Computed values

r2SCAN run on Mn3CrSe6 (R-3) finished: avg. Bader charge (Mn) = 1.19 e, avg. Bader charge (Cr) = 1.20 e, avg. Bader charge (Se) = -0.80 e
r2SCAN run on CaAu₁₀Sn (Pmmm, no. 47) finished: calculated band gap including spin-orbit coupling = 0.00 eV
r2SCAN run on SmAuPb (P63/mmc) finished: Im ε_inter at ħω = 0.5 eV = 50, Im ε_inter at ħω = 0.75 eV = 61, Im ε_inter at ħω = 1 eV = 35, Im ε_inter at ħω = 1.25 eV = 25, Im ε_inter at ħω = 1.5 eV = 26, Im ε_inter at ħω = 2 eV = 18
r2SCAN run on SrLaY₂Ru (P4/mmm, no. 123) finished: hyperbolic window width = 0.00 eV, average interband contribution to Im(ε) in the 800–2500 nm range = 31
r2SCAN run on AgBi2InS5 (Cmc21) finished: average electron effective mass = 0.50 mₑ
r2SCAN run on BaSr₂In₃ (P4/mmm, no. 123) finished: spectral reflectance R(λ) at 450 nm = 62 %, spectral reflectance R(λ) at 550 nm = 60 %, spectral reflectance R(λ) at 633 nm = 59 %, spectral reflectance R(λ) at 650 nm = 60 %
r2SCAN+rVV10 run on Cs₂MgI₂Br₂ (I4/mmm, no. 139) finished: electric field gradient Vzz at Br = 11.8 ×10²¹ V/m², quadrupole asymmetry parameter for bromine = 0.00, magnitude of the Br quadrupole coupling constant = 87.7 MHz, highest NQR transition frequency for Br = 43.9 MHz
r2SCAN run on PdAu₂ (C2/m, no. 12) finished: n(Pd 4d) per atom summed over filled states = 9.5, mean energy of the filled palladium 4d states measured from the Fermi level = -2.03 eV, n(Au 5d) per atom summed over filled states = 9.7, mean energy of the filled gold 5d states measured from the Fermi level = -4.05 eV